Simulation summary

With DD-PBE0, we obtain for interstitial hydrogen in amorphous InGaZnO4 quenched at 3 K/ps (168-atom sample no. 2, Fermi level at the conduction band minimum, against ½H2) (remark: a learned potential made the glass; the activation energy is too high, to judge by measurements) a combined formation (lowest) and long-range migration energy, E_f + Eb, in the +1 charge state of 0.89 eV.